Simulation summary

compound	case	theory	remark	excess stress per surface in the direction of the 5.04 Å cell edge (positive values tensile) [N/m]	surface excess stress per side of the slab, at right angles to the 5.04 Å cell axis (negative if compressive) [N/m]	excess shear stress per face along the 5.04 Å cell edge (absolute value) [N/m]
a free-standing (101) film of 8 cation layers cut from polar orthorhombic (Pca21) Hf0.5Zr0.5O2	polar axis c, Hf and Zr in alternate planes, with 1 HCl taken up on each face per 37 Å² cell	r2SCAN+rVV10	not checked against measurements; includes the effect of the field from its faces' net charge; it may have no barrier to the lower form; only metastable	-2.75	0.66	0.45